Q: What does DFT (r2SCAN) give for Zr3Ni2Cu4 in P-62m?
A: The unscreened plasma energy of free electrons is 3.45 eV, the least unscreened plasma energy over polarisations is 2.60 eV, the lowest plasmon is 14.49 eV, the sunlight absorbed by an opaque piece is 39 %, the daylight through a 10 nm film is 22 % and the width of hyperbolic range is 0.00 eV.

Task: estimate the r2SCAN+rVV10 result for orthorhombic SrCa2Cu2 intermetallic in Cmc2_1, No. 36.
Answer: unscreened plasma energy of free electrons 3.12 eV, least unscreened plasma energy over polarisations 2.83 eV, lowest plasmon 8.30 eV, plasmonic quality −ε1/ε2 at 633 nm 1.4, sunlight absorbed by an opaque piece 30 % and daylight through a 10 nm film 51 %

Task: estimate the DFT (r2SCAN) result for monoclinic scandium tantalum carbide (Sc2TaC3) in C2/m, No. 12.
Answer: unscreened plasma energy of free electrons 4.79 eV, least unscreened plasma energy over polarisations 4.54 eV, lowest plasmon 21.00 eV, plasmonic quality −ε1/ε2 at 633 nm 0.12, sunlight absorbed by an opaque piece 44 % and daylight through a 10 nm film 39 %

Task: estimate the DFT (r2SCAN) result for tetragonal Hf4NbIr3 intermetallic in I4/mmm, No. 139.
Answer: unscreened plasma energy of free electrons 3.23 eV, least unscreened plasma energy over polarisations 2.65 eV, lowest plasmon 15.56 eV, sunlight absorbed by an opaque piece 40 %, daylight through a 10 nm film 16 % and width of hyperbolic range 0.00 eV

Q: What does DFT (r2SCAN) give for hexagonal NiCu intermetallic in P-6m2, No. 187?
A: The unscreened plasma energy of free electrons is 5.70 eV, the least unscreened plasma energy over polarisations is 5.06 eV, the lowest plasmon is 13.06 eV, the plasmonic quality −ε1/ε2 at 633 nm is 0.48, the sunlight absorbed by an opaque piece is 32 % and the daylight through a 10 nm film is 22 %.

Task: estimate the DFT (r2SCAN) result for Sc4AgZn3 in P4/mmm.
Answer: unscreened plasma energy of free electrons 4.20 eV, least unscreened plasma energy over polarisations 3.93 eV, lowest plasmon 12.74 eV, plasmonic quality −ε1/ε2 at 633 nm 0.06, sunlight absorbed by an opaque piece 47 % and daylight through a 10 nm film 34 %

Task: estimate the DFT (r2SCAN) result for tetragonal Pt9GaAl2 intermetallic in P4/mmm, No. 123.
Answer: unscreened plasma energy of free electrons 4.24 eV, least unscreened plasma energy over polarisations 3.92 eV, lowest plasmon 21.69 eV, sunlight absorbed by an opaque piece 41 %, daylight through a 10 nm film 10 % and width of hyperbolic range 0.00 eV

Q: What does DFT (r2SCAN) give for orthorhombic scandium cobalt silicide (ScCoSi3) in Cmmm, No. 65?
A: The unscreened plasma energy of free electrons is 3.83 eV, the least unscreened plasma energy over polarisations is 2.39 eV, the lowest plasmon is 18.40 eV, the sunlight absorbed by an opaque piece is 51 %, the daylight through a 10 nm film is 26 % and the width of hyperbolic range is 0.00 eV.

Task: estimate the DFT (r2SCAN) result for tetragonal strontium rhodium palladium germanide (SrRhPdGe2) in P4/nmm, No. 129.
Answer: unscreened plasma energy of free electrons 4.45 eV, least unscreened plasma energy over polarisations 3.28 eV, lowest plasmon 13.22 eV, plasmonic quality −ε1/ε2 at 633 nm 0.42, sunlight absorbed by an opaque piece 39 % and daylight through a 10 nm film 33 %

Task: estimate the DFT (r2SCAN) result for monoclinic Nb4Pd intermetallic in C2/m, No. 12.
Answer: unscreened plasma energy of free electrons 4.78 eV, least unscreened plasma energy over polarisations 4.45 eV, lowest plasmon 12.47 eV, plasmonic quality −ε1/ε2 at 633 nm 0.42, sunlight absorbed by an opaque piece 30 % and daylight through a 10 nm film 15 %

Task: estimate the DFT (r2SCAN) result for LaPdGa11 in C2/m.
Answer: unscreened plasma energy of free electrons 5.65 eV, least unscreened plasma energy over polarisations 5.06 eV, lowest plasmon 13.46 eV, plasmonic quality −ε1/ε2 at 633 nm 0.84, sunlight absorbed by an opaque piece 22 % and daylight through a 10 nm film 11 %

Q: What does DFT (r2SCAN) give for Mn2C in Pnnm?
A: The unscreened plasma energy of free electrons is 4.32 eV, the least unscreened plasma energy over polarisations is 4.05 eV, the lowest plasmon is 12.35 eV, the sunlight absorbed by an opaque piece is 49 %, the daylight through a 10 nm film is 26 % and the width of hyperbolic range is 0.00 eV.

Task: estimate the DFT (r2SCAN) result for trigonal Mg2Pd3In intermetallic in P-3m1, No. 164.
Answer: unscreened plasma energy of free electrons 6.87 eV, least unscreened plasma energy over polarisations 6.48 eV, lowest plasmon 11.82 eV, plasmonic quality −ε1/ε2 at 633 nm 1.8, sunlight absorbed by an opaque piece 24 % and daylight through a 10 nm film 55 %

Task: estimate the DFT (r2SCAN) result for tetragonal lanthanum manganese gold carbide (La2MnAuC) in P4/mmm, No. 123.
Answer: unscreened plasma energy of free electrons 2.93 eV, least unscreened plasma energy over polarisations 2.52 eV, lowest plasmon 12.32 eV, plasmonic quality −ε1/ε2 at 633 nm 0.06, sunlight absorbed by an opaque piece 48 % and daylight through a 10 nm film 35 %

Task: estimate the DFT (r2SCAN) result for Heusler Ni2NbGa in Fm-3m.
Answer: unscreened plasma energy of free electrons 3.94 eV, lowest plasmon 16.87 eV, sunlight absorbed by an opaque piece 49 %, daylight through a 10 nm film 21 % and mean interband ε2 from 800 to 2500 nm 25

Task: estimate the DFT (r2SCAN) result for rhombohedral SrCa2Ag2Al7 intermetallic in R-3m, No. 166.
Answer: unscreened plasma energy of free electrons 4.61 eV, least unscreened plasma energy over polarisations 3.32 eV, lowest plasmon 12.57 eV, plasmonic quality −ε1/ε2 at 633 nm 0.33, sunlight absorbed by an opaque piece 35 % and daylight through a 10 nm film 22 %

Q: What does DFT (r2SCAN) give for Pd15GaBi4 in P4/mmm?
A: The unscreened plasma energy of free electrons is 3.23 eV, the least unscreened plasma energy over polarisations is 2.51 eV, the plasmonic quality −ε1/ε2 at 633 nm is 0.20, the sunlight absorbed by an opaque piece is 38 %, the daylight through a 10 nm film is 14 % and the width of hyperbolic range is 0.00 eV.

Task: estimate the DFT (r2SCAN) result for triclinic MgAg6Ga intermetallic in P-1, No. 2.
Answer: unscreened plasma energy of free electrons 6.55 eV, least unscreened plasma energy over polarisations 6.38 eV, lowest plasmon 7.48 eV, plasmonic quality −ε1/ε2 at 633 nm 2.4, sunlight absorbed by an opaque piece 17 % and daylight through a 10 nm film 36 %

Q: What does DFT (r2SCAN) give for cubic Cu3AsSe4 in P-43m, No. 215?
A: The unscreened plasma energy of free electrons is 2.86 eV, the lowest plasmon is 18.09 eV, the sunlight absorbed by an opaque piece is 65 %, the daylight through a 10 nm film is 52 % and the mean interband ε2 from 800 to 2500 nm is 9.5.

Q: What does DFT (r2SCAN) give for tetragonal IrCuIn4 intermetallic in P4/mmm, No. 123?
A: The unscreened plasma energy of free electrons is 6.79 eV, the least unscreened plasma energy over polarisations is 6.46 eV, the lowest plasmon is 12.87 eV, the plasmonic quality −ε1/ε2 at 633 nm is 0.76, the sunlight absorbed by an opaque piece is 29 % and the daylight through a 10 nm film is 34 %.

Q: What does DFT (r2SCAN) give for rhombohedral NiCu6 intermetallic in R-3m, No. 166?
A: The unscreened plasma energy of free electrons is 6.88 eV, the least unscreened plasma energy over polarisations is 6.61 eV, the plasmonic quality −ε1/ε2 at 633 nm is 0.98, the sunlight absorbed by an opaque piece is 26 %, the daylight through a 10 nm film is 30 % and the width of hyperbolic range is 0.00 eV.

Q: What does DFT (r2SCAN) give for triclinic Zr4Ni intermetallic in P-1, No. 2?
A: The unscreened plasma energy of free electrons is 2.31 eV, the least unscreened plasma energy over polarisations is 1.95 eV, the lowest plasmon is 16.34 eV, the plasmonic quality −ε1/ε2 at 633 nm is 0.18, the sunlight absorbed by an opaque piece is 37 % and the daylight through a 10 nm film is 19 %.

Task: estimate the DFT (r2SCAN) result for tetragonal strontium magnesium ruthenium germanide (SrMgRu2Ge2) in P4mm, No. 99.
Answer: unscreened plasma energy of free electrons 2.13 eV, least unscreened plasma energy over polarisations 0.88 eV, lowest plasmon 15.58 eV, sunlight absorbed by an opaque piece 54 %, daylight through a 10 nm film 31 % and width of hyperbolic range 0.04 eV

Task: estimate the DFT (r2SCAN) result for orthorhombic Ta3Mo13 intermetallic in Amm2, No. 38.
Answer: unscreened plasma energy of free electrons 7.17 eV, least unscreened plasma energy over polarisations 7.05 eV, lowest plasmon 11.04 eV, plasmonic quality −ε1/ε2 at 633 nm 0.03, sunlight absorbed by an opaque piece 34 % and daylight through a 10 nm film 15 %

Q: What does DFT (r2SCAN) give for MgHfAgAu in F-43m?
A: The unscreened plasma energy of free electrons is 4.84 eV, the lowest plasmon is 12.17 eV, the plasmonic quality −ε1/ε2 at 633 nm is 0.42, the sunlight absorbed by an opaque piece is 42 %, the daylight through a 10 nm film is 41 % and the mean interband ε2 from 800 to 2500 nm is 35.

Q: What does DFT (r2SCAN) give for rhombohedral MgSn2 intermetallic in R-3m, No. 166?
A: The unscreened plasma energy of free electrons is 4.57 eV, the least unscreened plasma energy over polarisations is 4.20 eV, the lowest plasmon is 13.28 eV, the interband onset is 0.48 eV, the sunlight absorbed by an opaque piece is 38 % and the daylight through a 10 nm film is 10 %.

Task: estimate the DFT (r2SCAN) result for hexagonal YZr5Al3 intermetallic in P6_3/mcm, No. 193.
Answer: unscreened plasma energy of free electrons 3.09 eV, least unscreened plasma energy over polarisations 2.91 eV, lowest plasmon 15.08 eV, sunlight absorbed by an opaque piece 46 %, daylight through a 10 nm film 22 % and width of hyperbolic range 0.00 eV

Task: estimate the DFT (r2SCAN) result for tetragonal La7Ni16 intermetallic in I-42m, No. 121.
Answer: unscreened plasma energy of free electrons 1.63 eV, lowest plasmon 10.59 eV, sunlight absorbed by an opaque piece 43 %, daylight through a 10 nm film 20 %, width of hyperbolic range 0.00 eV and mean interband ε2 from 800 to 2500 nm 41

Q: What does DFT (r2SCAN) give for tetragonal scandium ruthenium silicide (ScRu2Si2) in I4/mmm, No. 139?
A: The unscreened plasma energy of free electrons is 4.55 eV, the least unscreened plasma energy over polarisations is 4.22 eV, the lowest plasmon is 18.24 eV, the sunlight absorbed by an opaque piece is 48 %, the daylight through a 10 nm film is 29 % and the width of hyperbolic range is 0.00 eV.

Task: estimate the DFT (r2SCAN) result for orthorhombic Au3ZnGa2 intermetallic in Pmmn, No. 59.
Answer: unscreened plasma energy of free electrons 5.94 eV, least unscreened plasma energy over polarisations 5.82 eV, lowest plasmon 11.23 eV, plasmonic quality −ε1/ε2 at 633 nm 0.40, sunlight absorbed by an opaque piece 29 % and daylight through a 10 nm film 14 %

Task: estimate the DFT (r2SCAN) result for tetragonal Cu15Al4Sn intermetallic in P4/mmm, No. 123.
Answer: unscreened plasma energy of free electrons 7.64 eV, least unscreened plasma energy over polarisations 6.80 eV, lowest plasmon 16.38 eV, plasmonic quality −ε1/ε2 at 633 nm 1.3, sunlight absorbed by an opaque piece 23 % and daylight through a 10 nm film 40 %

Q: What does DFT (r2SCAN) give for tetragonal magnesium iridium aluminum silicide (Mg2Ir5AlSi2) in P4/mbm, No. 127?
A: The unscreened plasma energy of free electrons is 3.71 eV, the least unscreened plasma energy over polarisations is 2.74 eV, the lowest plasmon is 21.24 eV, the plasmonic quality −ε1/ε2 at 633 nm is 0.04, the sunlight absorbed by an opaque piece is 43 % and the daylight through a 10 nm film is 35 %.